Computed values

Crystal & Symmetry & Method & Index of refraction n at a wavelength of 589 nm accounting for electron-hole attraction \\
\hline
Ra2LuBiO6 & Fm-3m & HSE06+BSE & 2.302 \\